DFT results

| Compound | Symmetry | System | Functional | Surface energy [J/m²] |
|---|---|---|---|---|
| corundum V2O3(0001) surface | R-3c | film thickness 9.5 Å | PET-OMat-S (machine-learned potential) | 1.32 |
| ZrSiC2 | P63mc | (11-20) surface, 8.2 Å film | MACE-MPA-0 (machine-learned potential) | 0.66 |
| LaPtIn(10-10) surface | P-62m | film thickness 13.2 Å | MACE-MPA-0 (machine-learned potential) | 0.96 |
| FeNiB(010) surface | Ima2 | film thickness 5.0 Å | SevenNet-0 (machine-learned potential) | 2.47 |